First-principles data

PBEsol on rescaled r2SCAN geometries predicts that interstitial iodine in hexagonal TaN (tantalum(III) nitride) (space group No. 187) (I takes a site of N and pushes that atom out, under 1 bar of I2, if no compound forms) (remark: not checked against measurements; the small cell strains the interstitial, raising its energy) has a log10 of the iodine solubility (atoms per host atom) at 100 °C of -213.1, a log10 of the iodine solubility (atoms per host atom) at 400 °C of -120.5 and a log10 of the iodine solubility (atoms per host atom) at 800 °C of -77.5.

RPBE on rescaled r2SCAN geometries gives interstitial iodine in cubic Al (aluminium) (space group No. 225) (I takes a site of Al and pushes that atom out, under 1 bar each of HI and H2, if no compound forms) (remark: not checked against measurements; the small cell strains the interstitial, raising its energy) a log10 of the iodine solubility (atoms per host atom) at 100 °C of -83.7, a log10 of the iodine solubility (atoms per host atom) at 400 °C of -48.1 and a log10 of the iodine solubility (atoms per host atom) at 800 °C of -31.5.

r2SCAN+rVV10 on rescaled r2SCAN geometries gives interstitial iodine in cubic Ni$_{3}$Si (trinickel silicide) (space group No. 221) (I takes a site of Si and pushes that atom out, under 1 bar of I2, if no compound forms) (remark: not checked against measurements; the lowest interstitial has a host atom off its site, which may take a high barrier to reach; the whole cell distorts with the interstitial, so it may depend much on the cell's size; the small cell strains the interstitial, raising its energy) a log10 of the iodine solubility (atoms per host atom) at 100 °C of -109.5, a log10 of the iodine solubility (atoms per host atom) at 400 °C of -62.3 and a log10 of the iodine solubility (atoms per host atom) at 800 °C of -40.3.

PBEsol on rescaled r2SCAN geometries predicts that interstitial iodine in tetragonal Ti$_{2}$N (dititanium nitride) (space group No. 136) (under 1 bar each of HI and H2, if no compound forms) (remark: not checked against measurements; the lowest interstitial has a host atom off its site, which may take a high barrier to reach; in the undisturbed crystal it would dissolve less, bind to vacancies more strongly and perhaps move faster; the small cell strains the interstitial, raising its energy) has a log10 of the iodine solubility (atoms per host atom) at 100 °C of -91.6, a log10 of the iodine solubility (atoms per host atom) at 400 °C of -53.1 and a log10 of the iodine solubility (atoms per host atom) at 800 °C of -35.2.